Calculated properties

compound  space group  theory  enthalpy of formation [eV atom⁻¹]
TlCaFeBr5  C2/c, #15  r²SCAN+U+rVV10  -1.37
VRh6Al  P4/mmm  r2SCAN meta-GGA  -0.48
FeSbO2Br  P21, #4  r²SCAN+U+rVV10  -1.29
Y3C2Bi  P63/mmc, #194  r2SCAN meta-GGA  -0.58
YRh2Pt  R-3m, #166  r2SCAN meta-GGA  -0.77
CoPtSe4  P2/m  r²SCAN+rVV10  -0.38
C9H9CuNO2S  P-1, #2  r²SCAN+rVV10  -0.09
La2Pd3Ag6  P-62m, #189  r2SCAN meta-GGA  -0.33
RbTl2YI6  R3, #146  r²SCAN+rVV10  -1.25
Fr2NaPuI6  Fm-3m  r²SCAN+rVV10  -1.58
Cr2Fe3Al3  Immm, #71  r2SCAN meta-GGA  -0.07
Cd3Bi2Br2  P-1, #2  r²SCAN+rVV10  -0.34
Rb2CaNpO4  P2/m  r²SCAN+U  -2.75
La2Ir3AuSi4  P-4m2  r2SCAN meta-GGA  -0.95
AcScO2S  P4mm, #99  r2SCAN meta-GGA  -3.37
Ag3CoPd3O8  C2/m  r²SCAN+U  -0.52